ThCs2H2S4 (#2) / HSE12s / calculated bandgap energy 3.6 eV
(1 0 0) WV2Si2 surface (#127), 9.7 Å thick film / r2SCAN+SOC / calculated bandgap energy 0.0 eV